First-principles data

1. clean Ru(0001) vs. amorphous InGaZnO4 with 6.9 OH/nm², initial uptake of bis(ethylcyclopentadienyl)ruthenium with no inhibitor, precursor partial pressure 10 Pa: transition-state theory on rev-vdW-DF2//r²SCAN+rVV10 (no better than guessing on published processes) (remark: this method missed its lab check on sticking probabilities; first steps on ideal surfaces, not a film's selectivity; one patch of a glass that a learned potential made; the slab has a lower form; this approach missed its lab check on selectivity; uptake on Ru(0001) may be too high) log10 of the Ru(0001)/InGaZnO4 uptake rate ratio at 150 °C 20.3, log10 of the Ru(0001)/InGaZnO4 uptake rate ratio at 250 °C 16.4, log10 of the Ru(0001)/InGaZnO4 uptake rate ratio at 350 °C 13.7